Simulation summary

tetragonal SrAgSi (space group I-4m2, no. 119) | r²SCAN | Sr-4d N(EF) per eV per Sr atom: 0.85 | Ag-4d N(EF) per eV per Ag atom: 0.061 | Si-3p N(EF) per eV per Si atom: 0.81
triclinic C₁₀H₆AgNO₂ (space group P-1, no. 2) | r2SCAN+rVV10 | mean atoms-in-molecules (AIM) charge on Ag: 0.63 e | mean atoms-in-molecules (AIM) charge on C: 0.27 e | mean atoms-in-molecules (AIM) charge on O: -1.23 e | mean atoms-in-molecules (AIM) charge on N: -1.30 e | mean atoms-in-molecules (AIM) charge on H: 0.08 e
tetragonal CrMnPt₆ (space group P4/mmm, no. 123) | r²SCAN | DOS at EF: 1.13 per eV per atom
orthorhombic Sr₂FeGe₂O₇ (space group P2₁2₁2, no. 18) | r2SCAN+U | electron effective mass along the b axis: 0.44 m₀ | electron effective mass me* along the c direction: 0.45 m₀ | electron effective mass along a: 0.45 m₀
PbPa2Se6 (space group P-31m) | r2SCAN+rVV10 | mean atomic volume: 31.1 Å3/atom
tetragonal Zr₄NbPd₃ (space group P4/mmm, no. 123) | r²SCAN | plasma frequency: 3.88 eV | RMS Fermi velocity: 3.44 ×10⁵ m/s | bulk resistivity × electron mean free path: 12.1 ×10⁻¹⁶ Ω m² | min. plasma freq.: 3.24 eV | ħω_p (max): 4.17 eV | ρ × λ (best axis): 10.3 ×10⁻¹⁶ Ω m²
hexagonal AgNiSe₂ (space group P6₃/mmc, no. 194) | r²SCAN | mean atoms-in-molecules (AIM) charge on Ag: 0.22 e | mean atoms-in-molecules (AIM) charge on Ni: 0.60 e | mean atoms-in-molecules (AIM) charge on Se: -0.41 e
monoclinic C₁₄H₁₁NO₃ (space group P2₁, no. 4) | r2SCAN+rVV10 | n(N 2p) per atom summed over filled states: 1.9 | occupied N 2p band center relative to the valence band maximum: -7.81 eV
MnRuIr3 (space group C2/m), 99Ru Mössbauer spectrum | r²SCAN | Ru isomer shift relative to Ru metal: -0.12 mm/s | Ru quadrupole interaction eQV_zz: -0.11 mm/s | Vzz(Ru): -1.38 ×10²¹ V/m² | η of the EFG at Ru: 0.30
hexagonal YMgTl (space group P-62m, no. 189) | r²SCAN | bulk elastic modulus: 60 GPa
orthorhombic CaCuScTe₃ (space group Cmcm, no. 63) | r2SCAN+rVV10 | mean Bader atomic volume of calcium: 15.0 Å^3 | mean Bader atomic volume of copper: 15.3 Å^3 | mean Bader atomic volume of scandium: 11.8 Å^3 | mean Bader atomic volume of tellurium: 38.4 Å^3
Zr6TiIn5 (space group P2/m) | r²SCAN | elastic constant C11: 184 GPa | elastic constant C12: 77.8 GPa | elastic constant C13: 38.4 GPa | elastic constant C22: 153 GPa | elastic constant C23: 69.8 GPa | elastic constant C33: 192 GPa
rhombohedral SrNi₄As₂ (space group R-3m, no. 166) | r²SCAN | mean Bader atomic volume of strontium: 18.7 Å^3 | mean Bader atomic volume of nickel: 11.9 Å^3 | mean Bader atomic volume of arsenic: 21.2 Å^3
tetragonal Ba₂PdIn₄Ga₃ (space group P-4m2, no. 115) | r²SCAN | n(Ba 5p) per atom summed over filled states: 5.9 | centroid of the occupied Ba 5p PDOS (EF = 0): -13.83 eV | n(Pd 4d) per atom summed over filled states: 9.4 | centroid of the occupied Pd 4d PDOS (EF = 0): -2.71 eV | n(In 5s) per atom summed over filled states: 1.1 | centroid of the occupied In 5s PDOS (EF = 0): -5.68 eV
orthorhombic Y₃Cu₂Si₃ (space group Cmcm, no. 63) | r²SCAN | mean Bader atomic volume of yttrium: 16.0 Å^3 | mean Bader atomic volume of copper: 18.3 Å^3 | mean Bader atomic volume of silicon: 24.1 Å^3
monoclinic Ag₆GaAl₅ (space group C2/m, no. 12) | r²SCAN | Vzz(Ga): 2.28 ×10²¹ V/m² | η of the EFG at Ga: 0.87 | Ga NQCC (absolute value): 9.44 MHz | highest zero-field quadrupole resonance frequency of the Ga nuclei: 5.28 MHz
cubic (NH₄)₂SeBr₆ (space group Fm-3m, no. 225) | r2SCAN+rVV10 | E(VB) − E(VB−1): 0.00 eV
rhombohedral Mg₃Rh₄Si (space group R-3m, no. 166) | r²SCAN | enthalpy of formation: -0.70 eV/atom
monoclinic ZrTi₂Ni₃PdAs₄ (space group Pm, no. 6) | r²SCAN | Zr-4d N(EF) per eV per Zr atom: 0.23 | Ti-3d N(EF) per eV per Ti atom: 0.39 | Ni-3d N(EF) per eV per Ni atom: 0.18 | Pd-4d N(EF) per eV per Pd atom: 0.076 | As-4s N(EF) per eV per As atom: 0.004 | As-4p N(EF) per eV per As atom: 0.064
tetragonal HfZrZnAl (space group I-4m2, no. 119) | r²SCAN | Zr NQCC (absolute value): 16.2 MHz | highest zero-field quadrupole resonance frequency of the Zr nuclei: 4.85 MHz | Vzz(Zn): -3.19 ×10²¹ V/m² | η of the EFG at Zn: 0.00 | Zn NQCC (absolute value): 9.42 MHz | highest zero-field quadrupole resonance frequency of the Zn nuclei: 2.83 MHz
dittmarite-type KMnPO₄·H₂O | r2SCAN+U shifted to the HSE06 gap | refractive index in the long-wavelength limit: 1.61 | high-frequency dielectric constant ε∞: 2.58 | refractive index at 589 nm: 1.62 | birefringence in the long-wavelength limit: 0.013 | Δn at 589 nm: 0.013 | Abbe no.: 67
trigonal CaTmInCl₆ (space group P-31c, no. 163) | r2SCAN+rVV10 | effective mass of electrons in the (001) plane: 1.8 m₀ | electron effective mass me* along the c direction: 0.99 m₀
tetragonal Hf₂MoCo (space group P4/mmm, no. 123) | r²SCAN | Hf-5d N(EF) per eV per Hf atom: 0.49 | Mo-4d N(EF) per eV per Mo atom: 1.25 | Co-3d N(EF) per eV per Co atom: 0.36
triclinic C₆H₁₀INO₂ (space group P-1, no. 2) | r2SCAN+rVV10 | n(N 2p) per atom summed over filled states: 3.9 | occupied N 2p band center relative to the valence band maximum: -5.00 eV | n(I 5p) per atom summed over filled states: 5.1 | occupied I 5p band center relative to the valence band maximum: -0.77 eV